Simulation summary

amorphous SiO2 surface with an OH density of 4.1 nm⁻², reaction C5H9O2* + H2 → tBuCOOH + H* at a full inhibitor layer of pivalic acid (bound by tBuCOOH + OH* → C5H9O2* + H2O; 2.8 per nm²), surface cell area 1.45 nm² | r2SCAN+rVV10 (remark: one patch of a glass that a learned potential made; the slab has a lower form) | H-O distance at the transition state (a bond that the reaction forms) 1.34 Å | H-Si distance at the transition state (a bond that the reaction forms) 1.74 Å | H-H distance at the transition state (a bond that the reaction breaks) 0.91 Å | O-Si distance at the transition state (a bond that the reaction breaks) 1.77 Å | lower bound on the transition state's imaginary frequency 749 cm-1 | zero-point correction to the transition-state energy (relative to the separated reactants) 0.14 eV